[r2SCANh] zinc aluminate spinel: electronic part of the relative permittivity (ε_el) = 3.12
[r2SCAN] MgTe2O5 (space group Pbcn), on the r2SCAN+rVV10 structure: electronic part of the relative permittivity (ε_el) = 4.22
[B3LYP] alpha-sodium molybdate: electronic part of the relative permittivity (ε_el) = 2.70
[r2SCAN] MgO (magnesium oxide), geometry from r2SCAN plus rVV10 nonlocal correlation: electronic part of the relative permittivity (ε_el) = 2.99; vs measured: electronic permittivity 2.964 (cubic)
[PBE] AgI (space group F-43m): electronic part of the relative permittivity (ε_el) = 5.12; vs measured: electronic permittivity 4.9 (zincblende)
[PBE] cubic barium stannate: electronic part of the relative permittivity (ε_el) = 5.21; vs measured: electronic permittivity 3.3 (cubic perovskite, single crystal)
[r2SCAN] cubic calcium fluoride, r2SCAN-D4 optimized structure: electronic part of the relative permittivity (ε_el) = 2.20; vs measured: electronic permittivity 2.045 (fluorite)
[r2SCAN] ZrSiO4 (space group I41/amd), on the r2SCAN+rVV10 structure: electronic part of the relative permittivity (ε_el) = 3.87; vs measured: electronic permittivity 3.84 (zircon, at optical frequencies, approximate)
[PBE0] rock-salt sodium bromide: electronic part of the relative permittivity (ε_el) = 2.69; vs measured: electronic permittivity 2.59
[HSE06+D3] orthorhombic Li₂GeO₃ (lithium metagermanate) (space group Cmc2₁): electronic part of the relative permittivity (ε_el) = 2.79
[r2SCAN] Ca2Ta2O7 (space group C2): electronic part of the relative permittivity (ε_el) = 4.30
[r2SCAN+rVV10 with independent particles and HSE06's gap] orthorhombic In₂Te₃ (indium(III) telluride) (space group Imm2), geometry from r2SCAN plus rVV10 nonlocal correlation: electronic part of the relative permittivity (ε_el) = 9.04